Calculated properties

With DFT (r2SCAN), we obtain for an O atom (bonded to 4 In; 3.09 Å from the defect) at an O vacancy holding one H (charge -1; as H on metal; the missing O was bonded to 2 In and 1 Ga; nearest metals Ga at 2.0 Å, In at 2.6 Å, In at 2.9 Å, Ga at 2.9 Å and Zn at 3.3 Å) in low-density amorphous InGaZnO4 (5.53 g/cm³) (remark: such values missed their lab check; a learned potential made the glass; metals trap two of the electrons, and in HSE06 such forms are almost never as stable as charge +1) a quadrupole coupling C_Q of ¹⁷O of -2.20 MHz and a field-gradient asymmetry η of 0.81.